Within PBEsol, WCrN2 in R-3m (on the lattice of CrNbN2) is found to have an average nearest-neighbour interatomic distance of 2.092 Å and a ⟨d⟩ from the W site to its 6 NNs of 2.161 Å.
Within PBEsol, ordered ZnS0.5Te0.5 in P3m1 (-2.25% biaxial strain in the (11-20) plane, other dimensions held) is found to have an average nearest-neighbour interatomic distance of 2.364 Å, a shortest center-to-vertex distance in the Zn coordination polyhedron of 2.279 Å and a longest Zn–neighbour distance in the first coordination sphere of 2.583 Å.
Within PBEsol, SnSi2O6 in C2 (+1.6% biaxial strain in the (001) plane, other dimensions held) is found to have an average nearest-neighbour interatomic distance of 1.663 Å, a shortest center-to-vertex distance in the Si coordination polyhedron of 1.625 Å and a longest Si–neighbour distance in the first coordination sphere of 1.637 Å.
BaTiSe3 in Pm (on the lattice of BaTiS3) was studied in PBE, where its average nearest-neighbour interatomic distance equals 2.564 Å and its mean first-shell distance at the Se site equals 2.390 Å.